DFT results

Ca2SiO4 (space group Fd-3m, no. 227)
functional: HSE06
HSE06 Fermi surface complexity factor for electrons: 1
effective mass m* of electrons along the axis of smallest mass from the HSE06 hybrid functional: 0.62 m_e
maximum eigenvalue of the electron effective mass tensor at the HSE06 level: 0.62 m_e
HSE06 minimum direct CB1–CB2 splitting near the CBM: 2.78 eV
assured electron complexity factor (HSE06): 1
assured HSE06 electron DOS effective mass: 0.61 m_e

barium tin oxide (BaSn3O4) (space group P-62c, no. 190)
functional: HSE06
HSE06 Fermi surface complexity factor for electrons: 1
effective mass m* of electrons along the axis of smallest mass from the HSE06 hybrid functional: 0.50 m_e
maximum eigenvalue of the electron effective mass tensor at the HSE06 level: 1.06 m_e
HSE06 minimum direct CB1–CB2 splitting near the CBM: 0.09 eV
assured electron complexity factor (HSE06): 1
assured HSE06 electron DOS effective mass: 0.59 m_e

strontium thulium oxide (SrTm2O4) (space group Pnma, no. 62)
functional: HSE06
remark: without spin-orbit coupling
HSE06 Fermi surface complexity factor for electrons: 1.1
effective mass m* of electrons along the axis of smallest mass from the HSE06 hybrid functional: 0.46 m_e
maximum eigenvalue of the electron effective mass tensor at the HSE06 level: 1.18 m_e
HSE06 minimum direct CB1–CB2 splitting near the CBM: 0.48 eV
assured electron complexity factor (HSE06): 1.1
assured HSE06 electron DOS effective mass: 0.74 m_e

LaScTeO6 (space group P-31c, no. 163)
functional: HSE06
HSE06 Fermi surface complexity factor for electrons: 0.9
effective mass m* of electrons along the axis of smallest mass from the HSE06 hybrid functional: 0.72 m_e
maximum eigenvalue of the electron effective mass tensor at the HSE06 level: 1.44 m_e
HSE06 minimum direct CB1–CB2 splitting near the CBM: 0.15 eV
assured electron complexity factor (HSE06): 0.9
assured HSE06 electron DOS effective mass: 0.79 m_e

magnesium vanadium nitride (Mg2VN3) (space group Cmc2_1, no. 36)
functional: HSE06
HSE06 Fermi surface complexity factor for electrons: 1.2
effective mass m* of electrons along the axis of smallest mass from the HSE06 hybrid functional: 0.63 m_e
maximum eigenvalue of the electron effective mass tensor at the HSE06 level: 3.26 m_e
HSE06 minimum direct CB1–CB2 splitting near the CBM: 0.18 eV
assured electron complexity factor (HSE06): 1.2
assured HSE06 electron DOS effective mass: 1.46 m_e

magnesium gallium tin nitride (MgGa2SnN4) (space group I-42m, no. 121)
functional: HSE06
HSE06 Fermi surface complexity factor for electrons: 1
effective mass m* of electrons along the axis of smallest mass from the HSE06 hybrid functional: 0.19 m_e
maximum eigenvalue of the electron effective mass tensor at the HSE06 level: 0.19 m_e
HSE06 minimum direct CB1–CB2 splitting near the CBM: 1.79 eV
assured electron complexity factor (HSE06): 1
assured HSE06 electron DOS effective mass: 0.19 m_e

Zn2SiO4-III (space group Pnma, no. 62)
functional: HSE06
HSE06 Fermi surface complexity factor for electrons: 1
effective mass m* of electrons along the axis of smallest mass from the HSE06 hybrid functional: 0.38 m_e
maximum eigenvalue of the electron effective mass tensor at the HSE06 level: 0.41 m_e
HSE06 minimum direct CB1–CB2 splitting near the CBM: 1.68 eV
assured electron complexity factor (HSE06): 1
assured HSE06 electron DOS effective mass: 0.39 m_e

lanthanum rhenium oxide (La2ReO5) (space group I4/m, no. 87)
functional: HSE06
HSE06 Fermi surface complexity factor for electrons: 2.3
effective mass m* of electrons along the axis of smallest mass from the HSE06 hybrid functional: 0.83 m_e
maximum eigenvalue of the electron effective mass tensor at the HSE06 level: 3.53 m_e
HSE06 minimum direct CB1–CB2 splitting near the CBM: 0.17 eV
assured electron complexity factor (HSE06): 2.3
assured HSE06 electron DOS effective mass: 2.61 m_e

monticellite (CaMgSiO4) (space group Pnma, no. 62)
functional: HSE06
HSE06 Fermi surface complexity factor for electrons: 1
effective mass m* of electrons along the axis of smallest mass from the HSE06 hybrid functional: 0.47 m_e
maximum eigenvalue of the electron effective mass tensor at the HSE06 level: 0.47 m_e
HSE06 minimum direct CB1–CB2 splitting near the CBM: 1.28 eV
assured electron complexity factor (HSE06): 1
assured HSE06 electron DOS effective mass: 0.46 m_e

wurtzite GaN (space group P6_3mc, no. 186)
functional: HSE06
HSE06 Fermi surface complexity factor for electrons: 1
effective mass m* of electrons along the axis of smallest mass from the HSE06 hybrid functional: 0.20 m_e
maximum eigenvalue of the electron effective mass tensor at the HSE06 level: 0.22 m_e
HSE06 minimum direct CB1–CB2 splitting near the CBM: 2.4 eV
assured electron complexity factor (HSE06): 1
assured HSE06 electron DOS effective mass: 0.21 m_e

yttrium bismuth oxide (YBi15O24) (space group Pm, no. 6)
functional: HSE06
HSE06 Fermi surface complexity factor for electrons: 1
effective mass m* of electrons along the axis of smallest mass from the HSE06 hybrid functional: 0.33 m_e
maximum eigenvalue of the electron effective mass tensor at the HSE06 level: 0.45 m_e
HSE06 minimum direct CB1–CB2 splitting near the CBM: 0.48 eV
assured electron complexity factor (HSE06): 1
assured HSE06 electron DOS effective mass: 0.37 m_e

AgSbTeO6 (space group P-31c)
functional: HSE06
HSE06 Fermi surface complexity factor for electrons: 1
effective mass m* of electrons along the axis of smallest mass from the HSE06 hybrid functional: 0.31 m_e
maximum eigenvalue of the electron effective mass tensor at the HSE06 level: 0.48 m_e
HSE06 minimum direct CB1–CB2 splitting near the CBM: 0.99 eV
assured electron complexity factor (HSE06): 1
assured HSE06 electron DOS effective mass: 0.36 m_e

indium vanadium oxide (InV3O9) (space group P2_1/m, no. 11)
functional: HSE06
HSE06 Fermi surface complexity factor for electrons: 6.5
effective mass m* of electrons along the axis of smallest mass from the HSE06 hybrid functional: 0.50 m_e
maximum eigenvalue of the electron effective mass tensor at the HSE06 level: 42.43 m_e
HSE06 minimum direct CB1–CB2 splitting near the CBM: 0.42 eV
assured electron complexity factor (HSE06): 3.3
assured HSE06 electron DOS effective mass: 2.91 m_e

thallium silver oxide (TlAgO2) (space group R-3m, no. 166)
functional: HSE06
HSE06 Fermi surface complexity factor for electrons: 1
effective mass m* of electrons along the axis of smallest mass from the HSE06 hybrid functional: 0.23 m_e
maximum eigenvalue of the electron effective mass tensor at the HSE06 level: 0.25 m_e
assured electron complexity factor (HSE06): 1
assured HSE06 electron DOS effective mass: 0.24 m_e
minimum direct CB1–CB2 splitting near the CBM (HSE06, up to 5 eV): 4.96 eV

TlPaO3 (space group Pm-3m)
functional: HSE06
HSE06 Fermi surface complexity factor for electrons: 2.9
effective mass m* of electrons along the axis of smallest mass from the HSE06 hybrid functional: 1.37 m_e
maximum eigenvalue of the electron effective mass tensor at the HSE06 level: 1.37 m_e
HSE06 minimum direct CB1–CB2 splitting near the CBM: 0.32 eV
assured electron complexity factor (HSE06): 2.6
assured HSE06 electron DOS effective mass: 1.34 m_e

brownmillerite Ca2Al2O5
functional: HSE06
HSE06 Fermi surface complexity factor for electrons: 1
effective mass m* of electrons along the axis of smallest mass from the HSE06 hybrid functional: 0.47 m_e
maximum eigenvalue of the electron effective mass tensor at the HSE06 level: 0.50 m_e
HSE06 minimum direct CB1–CB2 splitting near the CBM: 1.98 eV
assured electron complexity factor (HSE06): 1
assured HSE06 electron DOS effective mass: 0.48 m_e